{"compound": "Al3InP2Sb2", "space_group": "Cmm2", "system": "S(Sb) center, 25% S-doped", "method": "DFT (r2SCAN)", "lattice constant a [Å]": 8.142, "lattice constant b [Å]": 8.251, "lattice constant c [Å]": 5.943, "mean distance from the doped site to its 4 nearest neighbours [Å]": 2.540, "change in volume per atom [%]": -3.745}
{"compound": "YAu3", "space_group": "Pmmn", "method": "DFT-PBEsol", "density of states within about 0.4 eV of the Fermi level [states/eV per atom]": 0.354, "shear modulus (Hill average) [GPa]": 34.38, "Young's modulus (Hill average) [GPa]": 94.44, "Poisson's ratio (Hill average)": 0.373, "longitudinal speed of sound in a polycrystal [km/s]": 3.397, "transverse speed of sound in a polycrystal [km/s]": 1.527}
{"compound": "RbAgHgSe2", "space_group": "I-4m2", "method": "hybrid DFT (HSE06)", "volume [Å³/atom]": 28.4}
{"compound": "InAlAs2", "space_group": "P3m1", "method": "hybrid DFT (HSE06)", "computed smallest direct gap [eV]": 1.373}
{"compound": "Pt9TiZr2", "space_group": "P-3m1", "method": "vdW-DF2", "remark": "doubtful: it includes the strain energy of another functional's geometry", "energy of mixing from TiPt3 and ZrPt3 in the Pm-3m structure [meV/atom]": 3.435}
{"compound": "ZnKSb", "space_group": "P-6m2", "system": "Li(Zn) center, sublattice concentration 1/8", "method": "r2SCAN+D3(BJ)", "remark": "doubtful", "net spin moment of the cell [μB]": 0.317, "largest spin moment on one atom [μB]": 0.038}
{"compound": "Al2AsSb", "space_group": "P3m1", "system": "(11-20) surface, 4.2 Å film", "method": "PET-OMat-S+D3(BJ) (machine-learned potential)", "surface energy [J/m2]": 0.67}
{"compound": "AlCuCoRu", "space_group": "F-43m", "method": "AM05", "density of states within about 0.4 eV of the Fermi level [states/eV per atom]": 1.146, "spin polarisation near the Fermi level [%]": -33.87, "largest spin moment on one atom [μB]": 0.993}